| Compound | Case | Functional | Remark | Result |
|---|---|---|---|---|
| oxygen vacancy near the a-Al₂O₃/a-In₃GaZn₂O₈ interface | 0.4 Å into the amorphous Al2O3 from interface 2 | HISS | one site in one model; a metastable level in HSE06; includes a wider rearrangement of the stack; the same calculation in HSE06 missed its lab check | thermodynamic charge-state transition energy (+1/0) measured from the valence band top of amorphous In₃GaZn₂O₈ 2.57 eV |
| an O vacancy with added N near the interface of amorphous HfO2 on amorphous In3GaZn2O8 | 0.5 Å into the amorphous In3GaZn2O8 from interface 1 | HSE06 | one site in one model; the glass itself may hold the carrier; includes a wider rearrangement of the stack; this method missed its lab check | thermodynamic charge-state transition energy (+3/0) measured from the valence band top of amorphous In₃GaZn₂O₈ 1.49 eV; thermodynamic charge-state transition energy (0/-1) measured from the valence band top of amorphous In₃GaZn₂O₈ 1.87 eV |